At the r2SCAN level, the tetragonal Cu1 O4 Sr2 (001) surface in I4/mmm (6.1 Å thick layer) (remark: doubtful) shows a work function φ of 3.83 eV.
According to HSE06, trigonal ordered In0.25Ga0.75Se0.5S0.5 in P3m1 has a theoretical largest spacing between adjacent energy levels near the Fermi level of 1.573 eV and a theoretical ε(lowest unoccupied) − ε(highest occupied) of 1.573 eV.
According to MACE-MPA-0 (machine-learned potential), neutral interstitial P (P_i) in triclinic ordered Ta0.25Nb0.75P in P1 (relative to the pure elements, supercell of 24 atoms) has a defect formation energy of 2.32 eV.
At the PET-OMAD-S (machine-learned potential) level, the trigonal ordered In0.5Al0.5As0.5Sb0.5 (11-20) surface in P3m1 (10.8 Å thick layer) shows a surface formation energy of 0.51 J/m^2.